Computed values

According to DFT-r2SCAN, a neutral tin-on-selenium antisite defect (site 4 of 6) in a sheet of TiSnSSe₃ (36-atom cell, chemical potentials of the pure elements) has a ΔEf of 1.17 eV.
According to r²SCAN+SOC, a neutral Au vacancy (next to 6 In and 3 Y) in YAuIn [P31m] (27-atom cell, from the pure elements) (remark: doubtful: it includes the strain energy of another functional's geometry) has a ΔEf of 1.80 eV.
According to AM05, neutral boron in an interstitial position in RuPtO₄ [P2₁/c] (24-atom cell, chemical potentials of the pure elements) (remark: doubtful: it includes the strain energy of another functional's geometry) has a ΔEf of -0.76 eV.
According to DFT-r2SCAN, a neutral P vacancy (site 3 of 4) in Au4InP10 [R3m] (30-atom cell, from the pure elements) has a ΔEf of 1.32 eV.
According to DFT-HSE06, a neutral S vacancy (site 1 of 3) in Zn4S3Te [R3m] (32-atom cell, from the pure elements) (remark: doubtful: it includes the strain energy of another functional's geometry) has a ΔEf of 3.89 eV.
At the DFT-HSE06 level, a neutral gold monovacancy in LaPdAuSn₂ [P4/nmm] (30-atom cell, chemical potentials of the pure elements) (remark: doubtful: it includes the strain energy of another functional's geometry) shows a ΔEf of 1.15 eV.
At the PET-MAD-S 1.6 (machine-learned potential) level, a neutral indium monovacancy (site 2 of 2) in In₄Al₃Sb₇ [Imm2] (28-atom cell, chemical potentials of the pure elements) shows a ΔEf of 2.84 eV.
According to DFT-r2SCAN, a neutral niobium monovacancy (site 2 of 5) in TaNb₅As₃P₃ [Imm2] (48-atom cell, chemical potentials of the pure elements) has a ΔEf of 4.23 eV.
According to DFT-PBEsol, a neutral Se-on-Si antisite in Ag2HgSiSe2Te2 [C2] (32-atom cell, from the pure elements) has a ΔEf of 1.81 eV.
According to r²SCAN+D3(BJ)-ATM, a neutral antimony self-interstitial in Cs₂SbSnH [P1̄] (30-atom cell, chemical potentials of the pure elements) (remark: doubtful: it includes the strain energy of another functional's geometry) has a ΔEf of 0.73 eV.
According to SevenNet-0 (machine-learned potential), a neutral arsenic monovacancy (site 7 of 8) in In₇AlAs₈ [R3m] (48-atom cell, chemical potentials of the pure elements) has a ΔEf of 1.50 eV.
According to DFT (LDA), a neutral gallium-on-magnesium antisite defect in MgGa₅ [R32] (24-atom supercell, Ga-rich conditions) (remark: doubtful: it includes the strain energy of another functional's geometry) has a ΔEf of 0.50 eV.
According to DFT-r2SCAN, a neutral cobalt monovacancy (next to 11 Co and 1 Rh) in RhCo₈ [I4/mmm] (27-atom supercell, Rh-rich conditions) has a ΔEf of 1.78 eV.
At the r²SCAN+rVV10 level, neutral nitrogen in an interstitial position in Pt₂Pd₃Cu [P4/mmm] (54-atom cell, chemical potentials of the pure elements) (remark: doubtful: it includes the strain energy of another functional's geometry) shows a ΔEf of 1.50 eV.
According to SevenNet-0 (machine-learned potential), a neutral Pd-on-Ag antisite in ScPd2AgGa2 [P-3m1] (36-atom cell, from the pure elements) has a ΔEf of -0.95 eV.
According to DFT-HSE06, a neutral lattice vacancy (site 2 of 2) in germanium [P4₂/mnm] (48-atom cell, chemical potentials of the pure elements) (remark: doubtful: it includes the strain energy of another functional's geometry) has a ΔEf of 3.35 eV.
According to MACE-MPA-0 (machine-learned potential), a neutral silver monovacancy in ScPtAg [P4/nmm] (24-atom cell, chemical potentials of the pure elements) has a ΔEf of 1.05 eV.
At the DFT-PBEsol level, a neutral Pt vacancy in BaPtSi3 [I4mm] (25-atom cell, from the pure elements) shows a ΔEf of 3.46 eV.
According to SCAN+rVV10, a neutral lanthanum monovacancy in La₂Ag₃GaAl₄ [P4̄m2] (30-atom cell, chemical potentials of the pure elements) (remark: doubtful: it includes the strain energy of another functional's geometry) has a ΔEf of 4.57 eV.
According to SevenNet-0 (machine-learned potential), neutral hydrogen in an interstitial position in Ca₂Ir₂GaSi [P4mm] (24-atom cell, chemical potentials of the pure elements) has a ΔEf of -0.44 eV.
At the DFT-HSE06 level, a neutral antimony-on-cadmium antisite defect in CdSb₂ [I4₁22] (24-atom supercell, Cd-rich conditions) (remark: doubtful: it includes the strain energy of another functional's geometry) shows a ΔEf of 1.78 eV.
At the DFT-r2SCAN level, a neutral palladium monovacancy (site 3 of 5) in VCrPd₁₄ [P4/mmm] (32-atom cell, chemical potentials of the pure elements) shows a ΔEf of 1.54 eV.
At the DFT-HSE06 level, a neutral indium monovacancy (site 1 of 3) in In₃Al₃N₄As₂ [Cm] (36-atom cell, chemical potentials of the pure elements) (remark: doubtful: it includes the strain energy of another functional's geometry) shows a ΔEf of -0.16 eV.
At the DFT-PBEsol level, a neutral cobalt self-interstitial in Cs₂CoS₂F [P3̄m1] (24-atom cell, chemical potentials of the pure elements) (remark: doubtful) shows a ΔEf of 1.47 eV.